DFT results

Ga on the Zn site (Ga$_{Zn}$) in ordered inverse spinel zinc orthostannate in P4$_1$22 (on the 4a site with 6 O neighbours at a mean 2.13 Å) was studied in HSE06 (remark: a further charge may be stable; this method missed its lab check), where its highest stable charge state equals 1 e and its minimum stable charge q$_{min}$ equals 0.00 e. NH$_3$ adsorbed at the bare (100) face of cubic TaN, distorted (coverage 0.65 per nm², intact) was studied in RPBE (remark: the thin slab distorts; the surface is metastable, as it has a lower form), where its shortest N(adsorbate)-Ta(surface) bond length equals 2.33 Å. An O atom (in C10H14IrO4; bonded to C and Ir; one of 4 alike) of the adsorbed product of the step Si-H* + Ir(acac)3 → Si-Ir(acac)2* + Hacac on dimerized Si(100) (2×1) with a monolayer of H, one on each dimer atom (coverage 0.85 per nm²) was studied in r2SCAN+rVV10 (remark: the product may have lower forms), where its interatomic distance between bonded O and C atoms equals 1.28 Å, its interatomic distance between bonded O and Ir atoms equals 2.01 Å and its vertical offset Δz from the highest non-H atom of the pre-adsorption surface equals 2.5 Å. Within RPBE//rev-vdW-DF2, the reaction AlCpCl2* → AlCl2* + (Cp)* on Al-terminated RuAl(100) (remark: the saddle has no imaginary mode on a rigid slab; close to its periodic image, so may depend on the cell's size; the saddle is mainly another motion than the bond's breaking) is found to have an activation barrier relative to the adsorbed reactant of 0.91 eV and an apparent activation energy relative to the gas-phase reactant of -0.33 eV. the surface reaction Cu(C$_2$H$_5$)(ads) + H(ads) → Cu(ads) + C$_2$H$_6$(ads) on Cu(111) was studied in r2SCAN+rVV10//rev-vdW-DF2 (remark: this method puts whole depositions too far uphill), where its Δ$_r$E for separately adsorbed species equals -0.42 eV. Within HSE06 on r2SCAN geometries, a Zn atom (bonded to 6 O; 3.46 Å from the defect) at an O vacancy (charge 0; the missing O was bonded to 2 In and 2 Ga; nearest metals In at 1.6 Å, Ga at 2.0 Å, Ga at 2.4 Å, In at 2.6 Å and Zn at 2.9 Å) in am-InGaZnO$_4$ (remark: such values missed their lab check; a learned potential made the glass) is found to have a ⁶⁷Zn quadrupole coupling constant (C_Q) of -12.8 MHz. An In atom (bonded to 5 O; 3.58 Å from the defect) at an O vacancy holding two H (charge 0; as two H on metals; the missing O was bonded to 3 In and 1 Zn; nearest metals In at 1.9 Å, In at 2.5 Å, In at 2.5 Å, Zn at 2.6 Å and In at 3.6 Å) in amorphous oxide with a metal composition of In:Ga:Zn = 5:1:3 was studied in r²SCAN (remark: such values missed their lab check, which had only other elements; a learned potential made the glass), where its ¹¹⁵In NMR quadrupolar coupling parameter C_Q equals -185 MHz and its quadrupolar asymmetry parameter η$_Q$ equals 0.43. Within binary-encounter-Bethe (BEB) theory on Hartree-Fock orbitals with an ωB97M-V threshold, gaseous Al(CF3) (name: (trifluoromethyl)aluminium) (remark: not checked against measurements) is found to have an electron collisional ionisation rate coefficient in a Maxwellian plasma with kT_e = 2 eV of 3.1e-16 m³/s, an electron collisional ionisation rate coefficient in a Maxwellian plasma with kT_e = 3 eV of 1.9e-15 m³/s, an electron collisional ionisation rate coefficient in a Maxwellian plasma with kT_e = 5 eV of 1e-14 m³/s and an electron collisional ionisation rate coefficient in a Maxwellian plasma with kT_e = 10 eV of 4.7e-14 m³/s.